Computed values

compound & symmetry & case & theory & remark & result \\
\hline
ordered LiSn$_{0.5}$Ge$_{0.5}$S$_{2}$ & I$\bar{4}$2m, No. 121 & - & HSE06 & - & theoretical band gap 2.41 eV \\
Ti$_{4}$Al$_{2}$CO & P$\bar{3}$m1, No. 164 & - & r2SCAN & - & heat of formation -1.18 eV/atom \\
Cu3Ga & P63/mmc & - & r2SCAN & - & ρ$_{ph}$(300 K) along the best-conducting direction (r2SCAN) 4.00 μΩ cm \\
Nd$_{3}$AlSe$_{6}$ & Cmc2$_{1}$, No. 36 & (221)-oriented surface & r2SCAN+rVV10 & - & surface energy σ 0.65 J/m² \\
CdGe$_{2}$O$_{5}$ & P$\bar{1}$, No. 2 & - & r2SCAN & - & volume 11.3 Å³/atom \\
Pr6IrO12 & R-3 & - & r2SCAN & 4f moments left out; the magnetic order is undecided & net magnetic moment μ 0.16 μ_B/atom \\
Rh2Sn3S3 & R-3 & - & r2SCAN's bands fitted to HSE06's (with spin-orbit coupling) & - & HSE06 band gap of the underlying bands, including spin–orbit coupling 1.01 eV \\
Ti$_{3}$V$_{2}$Si$_{3}$ & P6$_{3}$/mcm, No. 193 & (10$\bar{1}$2)-oriented surface & r2SCAN & - & surface energy σ 2.39 J/m² \\
Sc$_{2}$Rh$_{3}$Ge$_{5}$ & C2/c, No. 15 & - & PBEsol & - & net magnetic moment μ 0.00 μ_B/atom \\
Ba$_{2}$ZnS$_{3}$ & Cmc2$_{1}$, No. 36 & NM calculation & r2SCAN & - & heat of formation -1.78 eV/atom \\
Co$_{5}$SiB$_{2}$ & I4/mcm, No. 140 & - & r2SCAN & - & ρ 7.74 g/cc; decomposition energy (negative if stable) 15 meV atom⁻¹; cohesive energy 5.31 eV/atom; N(E$_{F}$) 0.36 per eV per atom \\
SnNbO$_{4}$ & Cm, No. 8 & - & r2SCAN & - & G-modulus 61 GPa; Young's modulus of elasticity 161 GPa \\